Simulation summary

r2SCAN meta-GGA predicts that ScMg₄ (#139) has a net moment of 0.00 μB/atom.

r2SCAN + spin-orbit coupling gives C₄H₇NO₄ (#4) a valence spin splitting of 0.00 meV and a conduction spin splitting of 0.00 meV.

r2SCAN meta-GGA gives La₂PtSi₂ (#12) a states at Fermi level with spin-orbit coupling of 0.61 per eV per atom and a cohesive energy with spin-orbit coupling of 5.44 eV/atom.

r2SCAN+rVV10 shifted to the HSE06 gap predicts that Cs₂TlSb (#44) has a refractive index at 589 nm (along a) of 2.95, a refractive index at 589 nm (along b) of 2.05 and a refractive index at 589 nm (along c) of 2.75.

r2SCAN+U gives Sr₂FeAs₂O₆ (#12) an energy of formation of -2.08 eV/atom.

r2SCAN meta-GGA predicts that Nb₄InSnC₂ (#187) has a states at Fermi level with spin-orbit coupling of 0.45 per eV per atom.

r2SCAN+rVV10 gives KCuHfTeSe2 (P21/m) a mean Bader basin volume (K) of 20.8 Å³, a mean Bader basin volume (Cu) of 14.3 Å³, a mean Bader basin volume (Hf) of 13.6 Å³, a mean Bader basin volume (Te) of 39.8 Å³ and a mean Bader basin volume (Se) of 32.8 Å³.

r2SCAN meta-GGA gives Nb₃PdCu (#107) a permittivity at 633 nm (ε1) of 3.9 and a permittivity at 633 nm (ε2) of 30.

r2SCAN+rVV10 gives KTl₂RuBr₈ (#10) a field gradient Vzz (K) of 1.28 ×10²¹ V/m², a field gradient's asymmetry (K) of 0.88, a quadrupole coupling size (K) of 1.86 MHz, a highest NQR line (K) of 1.05 MHz, a field gradient Vzz (Tl) of 8.29 ×10²¹ V/m² and a field gradient's asymmetry (Tl) of 0.36.

r2SCAN+rVV10 predicts that K2NdHoTe4 (P2/m) has an electron mass (along b) of 0.41 m_e, an electron mass (at 2° from a) of 0.47 m_e and an electron mass (at 2° from the normal to the ab plane) of 0.79 m_e.

r2SCAN shifted to the HSE06 gap gives Fr2Np2O7 (C2/m) an onset of direct absorption at 1 per μm of 3.47 eV, a calculated onset above band gap of 0.33 eV, an onset of direct absorption at 10 per μm of 4.11 eV, a direct absorption at 589 nm of 0.00 per μm and an efficiency of an ideal solar cell 0.5 μm thick by direct absorption of 1.1 %.

r2SCAN meta-GGA predicts that Cu2HgSiTe2S2 (C2) has a distance to the next valence band of 0.08 eV.